DFT results

compound & symmetry & method & result \\
\hline
CeSnOS2 & P4/nmm, No. 129 & r2SCAN meta-GGA & unscreened Drude plasma energy 3.14 eV; minimum Drude plasma frequency over polarization directions 0.51 eV; lowest bulk plasmon energy 16.02 eV; percentage of solar radiation absorbed by an opaque slab 63 %; daylight transmittance of a 10 nm film 55 %; width of the hyperbolic frequency range 0.71 eV \\
CoPt2 & Cmcm, No. 63 & r2SCAN meta-GGA & unscreened Drude plasma energy 4.95 eV; minimum Drude plasma frequency over polarization directions 4.77 eV; plasmonic FOM (−Re ε/Im ε) at 633 nm 0.51; percentage of solar radiation absorbed by an opaque slab 30 %; daylight transmittance of a 10 nm film 16 %; width of the hyperbolic frequency range 0.00 eV \\
Mg4Ir7As6 & Im-3m, No. 229 & r2SCAN meta-GGA & unscreened Drude plasma energy 2.77 eV; lowest bulk plasmon energy 21.36 eV \\